formula & space group & case & method & remark & result \\
\hline
4H-carborundum & - & Mn substitutional on Si (Mn$_{Si}$), 4H polytype, charge +1, spin 1, on the hexagonal site of Si, about C3v symmetry, nucleus: C with 4 Si at 1.88 to 1.89 Å, 4.74 Å from the atom with the most spin, mean of 6 alike & r2SCAN on HSE06 geometries & may be spin-contaminated; in a test radical the isotropic part was over 25% off the all-electron value & carbon-13 contact hyperfine coupling -0.38 MHz; anisotropic ¹³C HFC A$_{aniso}$ (A∥ = A$_{iso}$ + 2A_aniso) -0.37 MHz \\
amorphous InGaZnO$_4$ with 6.9 OH/nm² & - & reaction O-H* + HfCl4 → O-HfCl3* + HCl at a full inhibitor layer of (dimethylamino)trimethylsilane (bound by SiMe3(NMe2) + H* → SiC3H9* + C2H7N; 3.4 per nm²), less one molecule per cell,, supercell area of 1.16 nm² & optB88-vdW//r2SCAN+rVV10 & not checked against measurements; one patch of a glass that a learned potential made; the slab has a lower form & ΔE, separated reactants → separated products -0.20 eV \\
bare W(110) & - & reaction [C5H13O2Si]* + Hf(OtBu)4 → OtBu* + [C5H13O2Si]Hf(OtBu)3* (Hf(OtBu)4 = tetrakis(tert-butoxo)hafnium) at a full inhibitor layer of trimethoxy(propyl)silane (bound by Si(nPr)(OMe)3 → SiC5H13O2* + CH2O* + ½ H2; 2.0 per nm²), 1.48 nm² cell, gas at 10 Pa & transition-state theory on optB88-vdW//r2SCAN+rVV10 & not checked against measurements; from a constrained structure, not a true saddle; the final products' energy is unknown; with estimated vibrations & log10 of the net rate per site in s⁻¹ at 150 °C, for this reaction in the absence of competing ones -51.8; log10 of the net rate per site in s⁻¹ at 250 °C, for this reaction in the absence of competing ones -43.3; log10 of the net rate per site in s⁻¹ at 350 °C, for this reaction in the absence of competing ones -37.5 \\
strontium digallide & P6/mmm & at the r2SCAN equilibrium geometry & HSE06 + Boltzmann transport with a constant relaxation time & the same calculation in r2SCAN missed its lab check on Hall coefficients for a constant mean free path; the mean Hall coefficient's sign depends on the scattering that is assumed; so anisotropic that a polycrystal's value can lie far from the mean & ordinary low-field Hall coefficient R$_H$ for B ∥ a at 295 K (negative for electrons) -5.01 ×10⁻¹⁰ m³/C; low-field ordinary R$_H$ (295 K, H ∥ c) 16.6 ×10⁻¹⁰ m³/C; direction-averaged ordinary low-field Hall coefficient R$_H$ at 295 K (negative for electrons) 2.20 ×10⁻¹⁰ m³/C \\